crystal  case  functional  remark  result
interstitial C near the interface of SiO2 on 4H-SiC(1-100)  1.1 Å into the amorphous SiO2 from interface 1, bonded to 1 C + 1 O at charge +2, bonded to 1 O + 2 Si at charge -2  HISS  one site in one model; includes a wider rearrangement of the stack; the same calculation in HSE06 missed its lab check  defect effective U parameter centered on charge state 0 0.91 eV
N on O's site in amorphous InGaZnO4 of low density (5.53 g/cm³)  at an O site originally bonded to Zn at 1.96 Å, In at 2.05 Å, In at 2.07 Å  DD-PBE0  a learned potential made the glass; not checked against measurements, and a related check on crystals missed; a single hole may be bound too weakly; one site in one model; includes a lasting rearrangement of the glass  effective electron correlation energy (U) 1.01 eV
N on O's site in amorphous In-Zn oxide (In:Zn = 1:3)  at an O site originally bonded to Zn at 1.95 Å, Zn at 1.99 Å, Zn at 2.04 Å, In at 2.08 Å  HSE06  a learned potential made the glass; not checked against measurements, and a related check on crystals missed; a single hole may be bound too weakly; one site in one model; may include the glass's own relaxation  effective electron correlation energy (U) -0.42 eV
an interstitial O2 molecule in amorphous In2O3  at a site beside a void where it rests at charge 0 as a triplet O2 molecule, with O bonded to no metal, and O bonded to In at 2.54 Å  HSE06  a learned potential made the glass; not checked against measurements, and a related check on crystals missed; one site in one model  effective electron correlation energy (U) 0.51 eV
oxygen interstitial defect in a-In-Zn-O, In/Zn = 1/1  at a site where it rests at charge 0 as a peroxide ion, with O bonded to Zn at 1.97 Å, In at 2.33 Å, In at 2.40 Å, and O bonded to In at 2.17 Å, Zn at 2.35 Å, In at 2.38 Å  HISS  a learned potential made the glass; not checked against measurements, and a related check on crystals missed; a single hole may be bound too weakly; one site in one model  effective electron correlation energy (U) -1.05 eV
interstitial O near the interface of orthorhombic HfO2(100) on amorphous SiO2  6.2 Å into the amorphous SiO2 from interface 2, bonded to 2 Si at charge 0, bonded to 2 Si at charge -2  TASK  one site in one model; the defect moves or rebonds away from this site; its depth differs with its charge; the same calculation in HSE06 missed its lab check  defect effective U parameter centered on charge state -1 -0.44 eV
oxygen vacancy near the a-Al₂O₃/a-InGa₃Zn₂O₈ interface  layer: amorphous Al₂O₃, distance from interface 1: 3.2 Å, bonded atoms: 4 Al  HSE06  one site in one model; a lower structure may be missing; this method missed its lab check  defect effective U parameter centered on charge state +1 -0.37 eV
Ga vacancy near the interface of Al2O3 on GaN(0001)  6.1-Å depth in GaN relative to interface 1, (0001) (Ga-polar) GaN face adjoining Al₂O₃, bonded to 4 N atoms  HSE06  one site in one model; not converged with the cell's size; this method missed its lab check  defect effective U parameter centered on charge state -2 0.22 eV